First-principles data

| crystal | system | functional | remark | half the slab's total excess 2D stress along the 5.27 Å lattice vector (tensile positive) [N/m] | excess stress per surface transverse to the 5.27 Å cell edge (positive values tensile) [N/m] | magnitude of the excess shear stress per face along the 5.27 Å cell edge [N/m] |
|---|---|---|---|---|---|---|
| isolated slab with 8 metal-atom layers built from bulk ferroelectric Pca21 ZrO2 in the (011) orientation | polar axis c, with 1 × (O added as a peroxide) on each face per 38 Å² cell, faces named by its polarization as cut | r2SCAN+rVV10 | not checked against measurements; the film left that phase as it relaxed, and what it became depends on the search | -4.11 | 5.41 | 0.01 |